Computed values

We ran SevenNet-l3i5 (machine-learned potential) on HfZrTi2Si4 [Pm] (remark: without LO-TO splitting) and found that its highest zone-center phonon is 419 cm-1.
When In3AlP3Bi [Amm2, No. 38] is calculated with PET-OMat-S (machine-learned potential) (remark: doubtful: it relaxed to a cell whose proportions differ from the given one's by over 8%; without LO-TO splitting), the highest zone-center phonon is 351 cm-1.
We ran PBEsol on KScTi2O6 [P4/mmm] (remark: without LO-TO splitting) and found that its highest zone-center phonon is 833 cm-1.
When GaAlP2 [R3m] (+3.6% shear strain between [0001] and [1-100]) is calculated with GFN1-xTB (tight binding) (remark: without LO-TO splitting), the highest zone-center phonon is 395 cm-1.
We ran SevenNet-l3i5 (machine-learned potential) on KBiRu2O6 (potassium bismuth ruthenium oxide) [Imm2, No. 44] (remark: without LO-TO splitting) and found that its highest zone-center phonon is 608 cm-1.
We ran SevenNet-l3i5 (machine-learned potential) on Ta2WNbP4 (tantalum tungsten niobium phosphide) [P3m1, No. 156] (remark: without LO-TO splitting) and found that its highest zone-center phonon is 436 cm-1.
We ran PBE on rhombohedral LaGaO3 [R-3c, No. 167] (remark: without LO-TO splitting) and found that its highest zone-center phonon is 672 cm-1.
We ran PET-MAD-S 1.6 (machine-learned potential) on SrHgBr3 (strontium mercury bromide) [R3c, No. 161] (remark: without LO-TO splitting) and found that its highest zone-center phonon is 140 cm-1.